DFT-r2SCAN run on CaScSe2 (space group R-3m) finished: ρph(300 K) in the ab plane = 28.14 μΩ·cm, phonon resistivity ρph parallel to c at T = 300 K = 40.15 μΩ·cm, electron-phonon coupling strength λ = 0.322, electron MFP at 300 K = 5.742 nm